First-principles data

compound; space group; method; wavenumber of the most intense infrared band [cm-1]; intensity of the strongest IR band [km/mol]; sum of infrared (IR) band intensities [km/mol]; frequency of the highest polar LO mode [cm-1]
strontium thioaluminate; Cccm; r²SCAN; 397; 947; 2818; 518
Sr3P14; P21/c; r²SCAN; 115; 277; 1824; 471
Li3GaN2; Ia-3; r²SCAN; 464; 1583; 4099; 765
HgAg2SiTeSe3; Cm; r2SCAN+rVV10 and r2SCAN; 372; 482; 1626; 425
KB3SeO7; P2_1/c; r²SCAN; 1227; 1801; 8916; 1538
Sn7GeO16; Immm; r²SCAN; 455; 5988; 18362; 764
alpha-PbO2-type magnesium hydride; -; r²SCAN; 603; 1054; 5779; 1413
Y2(CO3)3; I213; r²SCAN; 1485; 4045; 10712; 1592
Zn4TeSe3; R3m; r2SCAN+rVV10 and r2SCAN; 196; 534; 1318; 246
ErBO3; C2/c; r²SCAN; 1019; 1209; 4482; 1212
WAl6Ca4O16; I-4; r²SCAN; 846; 3250; 16232; 976
AuYBaTe2Se; Cmcm; r2SCAN+rVV10 and r2SCAN; 119; 421; 1275; 190
MgSeO3; Pnma; r²SCAN; 660; 588; 2964; 823
SnCaSr; Pnma; r²SCAN; 93; 154; 745; 192
In3AgP2Te2; P-4m2; r2SCAN+rVV10 and r2SCAN; 294; 1264; 2106; 316
AlIn7As8; F-43m; r2SCAN+rVV10 and r2SCAN; 219; 1312; 3652; 327
MgNb4O10; P1; r²SCAN; 552; 2711; 26696; 875
chromium(III) chloride; C2/m; r2SCAN+U+rVV10 and HSE06; 315; 277; 664; 395
Mn2BaO3; Immm; r2SCAN+U and HSE06; 224; 914; 3750; 581
La2Pt2O5; P42/m; r²SCAN; 429; 1372; 5911; 611
melilite-type Be2Dy2GeO7; -; r²SCAN; 917; 1214; 8713; 1026
BaSrAl4O8; Imm2; r²SCAN; 787; 1153; 8435; 961
Cu2As4S3Cl2; P2_1/m; r2SCAN+rVV10 and r2SCAN; 169; 239; 967; 377
PtCuO2; Pmna; r2SCAN and HSE06; 600; 443; 1360; 655
Bi2Fe4O9; Pbam; PBEsol+U; 378; 2336; 14889; 822
Zn3CdSe4; P-43m; r²SCAN; 194; 936; 1379; 237
FeSr2SbO6; I4/m; r2SCAN+U and HSE06; 627; 2216; 9345; 751
SrMgSF2; P4mm; r²SCAN; 299; 359; 1573; 462
C6H10N4O8S2Zn; P-1; r2SCAN+rVV10 and r2SCAN; 3349; 3798; 17519; 3638
marinite lithium manganese sulfate; -; r2SCAN+U and HSE06; 1097; 1752; 7885; 1234
lithium azide; C2/m; r²SCAN; 2215; 1276; 2325; 2302
GaInZnSe2S2; C2; r²SCAN; 297; 393; 1782; 355